Calculated properties

Q: What does r2SCAN + spin-orbit coupling + Boltzmann transport give for Ti2InC [#194] (remark: the same calculation in r2SCAN missed its lab check)?
A: The electron-phonon resistivity at 373 K along [100] is 11.7 micro-ohm cm, the phonon-limited electrical resistivity along c at 373 K is 57.9 micro-ohm cm and the directionally averaged electron-phonon resistivity at 373 K is 15.9 micro-ohm cm.

Task: estimate the r2SCAN + Boltzmann transport result for tr6-calcium disilicide (remark: this method missed its lab check).
Answer: electron-phonon resistivity at 373 K along [100] 35.4 micro-ohm cm, phonon-limited electrical resistivity along c at 373 K 37.7 micro-ohm cm and directionally averaged electron-phonon resistivity at 373 K 36.2 micro-ohm cm

Q: What does PBEsol + Boltzmann transport give for YNi2Si2 [#139] (remark: the same calculation in r2SCAN missed its lab check)?
A: The electron-phonon resistivity at 373 K along [100] is 26.1 micro-ohm cm, the phonon-limited electrical resistivity along c at 373 K is 14.6 micro-ohm cm and the directionally averaged electron-phonon resistivity at 373 K is 20.7 micro-ohm cm.

Task: estimate the PBEsol + Boltzmann transport result for 9R lithium.
Answer: electron-phonon resistivity at 373 K along [100] 13.3 micro-ohm cm, phonon-limited electrical resistivity along c at 373 K 12.6 micro-ohm cm and directionally averaged electron-phonon resistivity at 373 K 13.0 micro-ohm cm

Task: estimate the PBEsol + Boltzmann transport result for AlB2-type niobium diboride (remark: the same calculation in r2SCAN missed its lab check).
Answer: electron-phonon resistivity at 373 K along [100] 11.6 micro-ohm cm, phonon-limited electrical resistivity along c at 373 K 11.2 micro-ohm cm and directionally averaged electron-phonon resistivity at 373 K 11.4 micro-ohm cm

Task: estimate the r2SCAN + Boltzmann transport result for ZrAu3 [#59] (with the a axis shorter than b) (remark: this method missed its lab check).
Answer: electron-phonon resistivity at 373 K along [100] 41.0 micro-ohm cm, phonon-limited electrical resistivity along b at 373 K 25.5 micro-ohm cm, phonon-limited electrical resistivity along c at 373 K 53.9 micro-ohm cm and directionally averaged electron-phonon resistivity at 373 K 36.5 micro-ohm cm

Q: What does PBEsol + Boltzmann transport give for C14 Laves phase Mg2Cu3Si (remark: the same calculation in r2SCAN missed its lab check)?
A: The electron-phonon resistivity at 373 K along [100] is 12.9 micro-ohm cm, the phonon-limited electrical resistivity along c at 373 K is 5.58 micro-ohm cm and the directionally averaged electron-phonon resistivity at 373 K is 8.97 micro-ohm cm.

Q: What does RPBE + Boltzmann transport give for W2CoB2 [#71] (remark: the same calculation in r2SCAN missed its lab check)?
A: The electron-phonon resistivity at 373 K along [100] is 25.9 micro-ohm cm, the phonon-limited electrical resistivity along b at 373 K is 19.3 micro-ohm cm, the phonon-limited electrical resistivity along c at 373 K is 35.1 micro-ohm cm and the directionally averaged electron-phonon resistivity at 373 K is 25.2 micro-ohm cm.